Simulation summary

When Nd<sub>2</sub>TiVO<sub>6</sub> (C2/m, no. 12) is calculated with r²SCAN, the shear modulus of elasticity is 69 GPa and the Young's modulus is 184 GPa.
When CaAs2O6 (P-31m) is calculated with r²SCAN+rVV10, the shear modulus of elasticity is 75 GPa and the Young's modulus is 190 GPa.
When La2AlO4 (P21/c) is calculated with r²SCAN, the magnetic moment per atom is 0.00 Bohr magnetons per atom.
When the Ni<sub>2</sub>Pd<sub>5</sub>Sb(114) surface (I4/mmm, no. 139) is calculated with r²SCAN, the specific surface energy is 1.27 J/m².
When Cd<sub>3</sub>Pt(OH)<sub>6</sub>F<sub>2</sub> (C2/m, no. 12) is calculated with a fit to the RPA's screening (on r²SCAN's bands), the screening parameter is 1.32 Å⁻¹.
We ran r²SCAN+U on the CuFeGa<sub>4</sub>O<sub>8</sub>(10-1) surface (P-1, no. 2) and found that its specific surface energy is 1.20 J/m².
We ran r²SCAN+rVV10 on Sc<sub>2</sub>SnO<sub>5</sub> (P2<sub>1</sub>/c, no. 14) and found that its formation energy is -3.14 eV atom⁻¹.
We ran r²SCAN+rVV10 on tellurium monoxide (TeO) (P2<sub>1</sub>, no. 4) and found that its atomic volume is 21.9 A^3/atom.